r2SCAN+rVV10 run on hydroxylated (-111) face of monoclinic-phase HfO2 bearing 2.3 terminal and 2.3 bridging OH groups per square nanometer, C atom (bonded to O and S, and to O of the surface) of intact adsorbed COS, coverage 0.76 per nm² (remark: at best metastable, as a reacted form is lower) finished: r(C-O) = 1.25 Å, r(C-S) = 1.68 Å, adsorbate–surface C–O bond length = 1.37 Å, z coordinate relative to the highest non-hydrogen atom of the slab without adsorbate = 0.2 Å
r2SCAN+rVV10 run on bare (100) face of TiN, C atom (in C11H10Co2O5; bonded to O and Co; one of 4 alike) of the adsorbed product of the step CCTBA → CO* + C11H10Co2O5* (CCTBA dissociates at its Co-C bond), coverage 0.86 per nm² (remark: the product may have lower forms) finished: r(C-O) = 1.18 Å, r(C-Co) = 1.72 Å, z coordinate relative to the highest non-hydrogen atom of the slab without adsorbate = 3.0 Å
r2SCAN+rVV10 run on bare (10-10) face of AlN, C atom (bonded to O and 2 C) of intact adsorbed hexafluoroacetylacetone (enol), coverage 1.08 per nm² (remark: at best metastable, as a reacted form is lower) finished: r(C-O) = 1.32 Å, minimum bond distance r_min(C–C) = 1.34 Å, d_max(C–C) = 1.49 Å, z coordinate relative to the highest non-hydrogen atom of the slab without adsorbate = 2.4 Å